Computed values

TlRb₃O₃ (P2₁/c) / DFT (r2SCAN) / rubidium 4p occupation number per atom 5.9 / occupied Rb 4p band centre relative to the VBM -9.99 eV / thallium 6s occupation number per atom 1.0 / occupied Tl 6s band centre relative to the VBM -4.48 eV / thallium 6p occupation number per atom 0.9 / occupied Tl 6p band centre relative to the VBM -1.85 eV
Ga₄Ru₅Ti (P4/mmm) / DFT (r2SCAN) / gallium 4p occupation number per atom 2.0 / gallium 4p band centre (filled states only, Fermi level at zero) -3.87 eV
UCdO₄ (Cmmm) / DFT (r2SCAN) / oxygen 2p occupation number per atom 4.7 / occupied O 2p band centre relative to the VBM -2.11 eV
C₈H₂₀Br₂CoO₆ (P1̄) / r2SCAN+rVV10 / cobalt 3d occupation number per atom 7.3 / occupied Co 3d band centre relative to the VBM -1.91 eV / hydrogen 1s occupation number per atom 0.6 / occupied H 1s band centre relative to the VBM -6.16 eV / carbon 2p occupation number per atom 2.7 / occupied C 2p band centre relative to the VBM -6.23 eV
Ca2Rh5AlB2 (P4/mbm) / DFT (r2SCAN) / rhodium 4d occupation number per atom 8.4 / rhodium 4d band centre (filled states only, Fermi level at zero) -2.64 eV / aluminum 3p occupation number per atom 2.3 / aluminum 3p band centre (filled states only, Fermi level at zero) -3.01 eV / boron 2p occupation number per atom 2.4 / boron 2p band centre (filled states only, Fermi level at zero) -4.03 eV
In₃CoLa₃Si₂ (P6̄2m) / DFT (r2SCAN) / lanthanum 5d occupation number per atom 2.3 / lanthanum 5d band centre (filled states only, Fermi level at zero) -2.26 eV / lanthanum 4f occupation number per atom 0.2 / lanthanum 4f band centre (filled states only, Fermi level at zero) -1.60 eV / cobalt 3d occupation number per atom 7.8 / cobalt 3d band centre (filled states only, Fermi level at zero) -1.77 eV
NiZnGa4 (P4/mcc) / DFT (r2SCAN) / nickel 3d occupation number per atom 8.9 / nickel 3d band centre (filled states only, Fermi level at zero) -2.43 eV / zinc 3d occupation number per atom 9.9 / zinc 3d band centre (filled states only, Fermi level at zero) -7.96 eV / gallium 4s occupation number per atom 1.2 / gallium 4s band centre (filled states only, Fermi level at zero) -5.91 eV
cubic Gd₂Ge₂O₇ / DFT (r2SCAN) / germanium 4p occupation number per atom 1.0 / occupied Ge 4p band centre relative to the VBM -4.37 eV / oxygen 2p occupation number per atom 4.9 / occupied O 2p band centre relative to the VBM -2.41 eV
ErKTe₂ (R3̄m) / r2SCAN+rVV10 / potassium 3p occupation number per atom 6.0 / occupied K 3p band centre relative to the VBM -13.88 eV / erbium 5d occupation number per atom 1.8 / tellurium 5s occupation number per atom 1.7 / occupied Te 5s band centre relative to the VBM -10.24 eV / tellurium 5p occupation number per atom 4.8
Sn₃Ba₂Ge₂ (C2/m) / DFT (r2SCAN) / barium 5p occupation number per atom 6.0 / barium 5p band centre (filled states only, Fermi level at zero) -13.94 eV / tin 5s occupation number per atom 1.6 / tin 5s band centre (filled states only, Fermi level at zero) -6.78 eV / tin 5p occupation number per atom 2.8 / tin 5p band centre (filled states only, Fermi level at zero) -2.42 eV
MnMgGe (P4/nmm) / DFT (r2SCAN) / manganese 3d occupation number per atom 5.7 / manganese 3d band centre (filled states only, Fermi level at zero) -3.07 eV / germanium 4s occupation number per atom 1.6 / germanium 4s band centre (filled states only, Fermi level at zero) -8.90 eV / germanium 4p occupation number per atom 4.0 / germanium 4p band centre (filled states only, Fermi level at zero) -2.88 eV
SnZn₃Mg₄ (P4/mmm) / DFT (r2SCAN) / zinc 3d occupation number per atom 10 / zinc 3d band centre (filled states only, Fermi level at zero) -7.64 eV / tin 5s occupation number per atom 1.8 / tin 5s band centre (filled states only, Fermi level at zero) -7.61 eV / tin 5p occupation number per atom 4.1 / tin 5p band centre (filled states only, Fermi level at zero) -3.09 eV
Sn₃Pd₇ (C2/m) / DFT (r2SCAN) / palladium 4d occupation number per atom 9.4 / palladium 4d band centre (filled states only, Fermi level at zero) -3.13 eV / tin 5s occupation number per atom 1.4 / tin 5s band centre (filled states only, Fermi level at zero) -8.17 eV / tin 5p occupation number per atom 2.5 / tin 5p band centre (filled states only, Fermi level at zero) -4.22 eV
Hg₆NaF₁₂ (R3̄) / DFT (r2SCAN) / mercury 5d occupation number per atom 9.9 / mercury 5d band centre (filled states only, Fermi level at zero) -6.25 eV / fluorine 2p occupation number per atom 5.7 / fluorine 2p band centre (filled states only, Fermi level at zero) -5.06 eV
krausite (KFe(SO₄)₂·H₂O) / r2SCAN+U / sulfur 3p occupation number per atom 1.2 / occupied S 3p band centre relative to the VBM -6.05 eV / oxygen 2p occupation number per atom 4.9 / occupied O 2p band centre relative to the VBM -3.04 eV
TiRbCs₂Br₆ (Pmmn) / r2SCAN+U+rVV10 / bromine 4p occupation number per atom 5.6 / occupied Br 4p band centre relative to the VBM -2.28 eV
GaYbGe (P6₃/mmc) / DFT (r2SCAN) / ytterbium 5d occupation number per atom 1.8 / ytterbium 5d band centre (filled states only, Fermi level at zero) -4.04 eV / ytterbium 4f occupation number per atom 13.8 / ytterbium 4f band centre (filled states only, Fermi level at zero) -0.41 eV / gallium 4s occupation number per atom 0.9 / gallium 4s band centre (filled states only, Fermi level at zero) -7.42 eV
Ba2LaNbO6 (I4/m) / DFT (r2SCAN) / barium 5p occupation number per atom 5.9 / occupied Ba 5p band centre relative to the VBM -10.81 eV / lanthanum 5d occupation number per atom 1.3 / occupied La 5d band centre relative to the VBM -2.18 eV / lanthanum 4f occupation number per atom 0.3 / occupied La 4f band centre relative to the VBM -1.13 eV
Bi₈AuPt₂ (C2/m) / r2SCAN+rVV10 / bismuth 6p occupation number per atom 3.1 / bismuth 6p band centre (filled states only, Fermi level at zero) -2.93 eV
Rh₂CeSi (Cmcm) / DFT (r2SCAN) / silicon 3p occupation number per atom 2.6 / silicon 3p band centre (filled states only, Fermi level at zero) -3.71 eV
Mo₃Y₂Ge₄ (P2₁/c) / DFT (r2SCAN) / yttrium 4d occupation number per atom 2.3 / yttrium 4d band centre (filled states only, Fermi level at zero) -2.91 eV / molybdenum 4d occupation number per atom 5.4 / molybdenum 4d band centre (filled states only, Fermi level at zero) -2.41 eV / germanium 4s occupation number per atom 1.3 / germanium 4s band centre (filled states only, Fermi level at zero) -9.45 eV
Rh₂NiLa₂Si₃ (Amm2) / DFT (r2SCAN) / rhodium 4d occupation number per atom 8.3 / rhodium 4d band centre (filled states only, Fermi level at zero) -3.24 eV / silicon 3p occupation number per atom 2.9 / silicon 3p band centre (filled states only, Fermi level at zero) -3.21 eV
kesterite Ag2ZnGeS4 (I-4) / DFT (r2SCAN) / germanium 4p occupation number per atom 2.1 / sulfur 3p occupation number per atom 4.9 / occupied S 3p band centre relative to the VBM -3.10 eV
Ti2MnFe (P4/mmm) / DFT (r2SCAN) / titanium 3d occupation number per atom 3.0 / titanium 3d band centre (filled states only, Fermi level at zero) -1.86 eV / manganese 3d occupation number per atom 6.0 / manganese 3d band centre (filled states only, Fermi level at zero) -1.57 eV / iron 3d occupation number per atom 7.0 / iron 3d band centre (filled states only, Fermi level at zero) -1.73 eV
BiIn₂Se (I4₁/amd) / r2SCAN+rVV10 / indium 5s occupation number per atom 1.3 / indium 5s band centre (filled states only, Fermi level at zero) -4.96 eV / indium 5p occupation number per atom 1.5 / bismuth 6s occupation number per atom 1.6 / bismuth 6s band centre (filled states only, Fermi level at zero) -10.95 eV / bismuth 6p occupation number per atom 3.3
C₉H₁₀N₄O₃ (P1̄) / r2SCAN+rVV10 / carbon 2p occupation number per atom 2.6 / occupied C 2p band centre relative to the VBM -5.40 eV / hydrogen 1s occupation number per atom 0.6 / occupied H 1s band centre relative to the VBM -6.86 eV / oxygen 2p occupation number per atom 4.6 / occupied O 2p band centre relative to the VBM -4.34 eV
Sr2Pd3 (Cmce) / DFT (r2SCAN) / palladium 4d occupation number per atom 9.6 / palladium 4d band centre (filled states only, Fermi level at zero) -2.66 eV
TaBi₂CaO₈ (Cmmm) / DFT (r2SCAN) / oxygen 2p occupation number per atom 5.0 / oxygen 2p band centre (filled states only, Fermi level at zero) -3.47 eV
Au₂Ag₅ (C2/c) / DFT (r2SCAN) / silver 4d occupation number per atom 9.9 / silver 4d band centre (filled states only, Fermi level at zero) -4.68 eV / gold 5d occupation number per atom 9.8 / gold 5d band centre (filled states only, Fermi level at zero) -4.29 eV
Cr₂SmSi₂ (I4/mmm) / DFT (r2SCAN) / samarium 5d occupation number per atom 2.3 / samarium 5d band centre (filled states only, Fermi level at zero) -2.32 eV / chromium 3d occupation number per atom 5.0 / chromium 3d band centre (filled states only, Fermi level at zero) -1.92 eV / silicon 3p occupation number per atom 3.1 / silicon 3p band centre (filled states only, Fermi level at zero) -2.86 eV
AcPd2F8 (Immm) / DFT (r2SCAN) / palladium 4d occupation number per atom 8.1 / palladium 4d band centre (filled states only, Fermi level at zero) -3.03 eV / actinium 6d occupation number per atom 0.8 / actinium 6d band centre (filled states only, Fermi level at zero) -4.76 eV / actinium 5f occupation number per atom 0.4 / actinium 5f band centre (filled states only, Fermi level at zero) -4.16 eV
Zn₆AgCo (P4/mmm) / DFT (r2SCAN) / cobalt 3d occupation number per atom 8.0 / cobalt 3d band centre (filled states only, Fermi level at zero) -2.31 eV / silver 4d occupation number per atom 9.8 / silver 4d band centre (filled states only, Fermi level at zero) -5.80 eV / zinc 3d occupation number per atom 10 / zinc 3d band centre (filled states only, Fermi level at zero) -7.94 eV